We ran DFT (r2SCAN) on rhombohedral RbBa2TlI6 [R3, no. 146] and found that its V/N is 54.0 Å^3/atom.
We ran PET-OMat-S (machine-learned potential) on ε-CoSi (-2.4% uniaxial strain parallel to [110]) and found that its V/N is 10.7 Å^3/atom.
When rhombohedral Ca2Co3Au [R-3m, no. 166] (under biaxial strain of -2% in the (10-10) plane) is calculated with DFT-PBEsol, the V/N is 15.8 Å^3/atom.
We ran AM05 on tetragonal Cu2Sn [P4/nmm, no. 129] and found that its V/N is 15.5 Å^3/atom.
When VMo3N4 [P-3m1] is calculated with N12, the V/N is 9.4 Å^3/atom.
We ran DFT (r2SCAN) on monoclinic GaIn4AsN4 [Cm, no. 8] and found that its V/N is 16.6 Å^3/atom.
We ran r2SCAN+rVV10+SOC on Sn4SSeTe2 [R3m] and found that its V/N is 28.7 Å^3/atom.
When orthorhombic CdIn2SiAs2P2 [Fmm2, no. 42] is calculated with r2SCAN+rVV10, the V/N is 24.5 Å^3/atom.
When cubic ordered Ge2.5Si0.5N4 [F-43m, no. 216] is calculated with DFT-PBEsol, the V/N is 9.7 Å^3/atom.
We ran HSE12 on tetragonal ScZrGa [I4mm, no. 107] and found that its V/N is 20.6 Å^3/atom.
When CuInSn [P42/mmc] is calculated with DFT (r2SCAN), the V/N is 21.4 Å^3/atom.
We ran vdW-DF-cx on orthorhombic Co2RhNi3Mg6 [Immm, no. 71] and found that its V/N is 13.8 Å^3/atom.